Calculated properties

Crystal	Space group	System	Method	Theoretical E$_{gap}$ [eV]
GaAl$_4$PAs$_4$	Imm2	at p = 6 GPa	HSE06	2.01
In$_4$GaP$_3$As$_2$	Imm2	at the lattice parameters of In$_4$GaP$_3$Sb$_2$	HSE06	0.39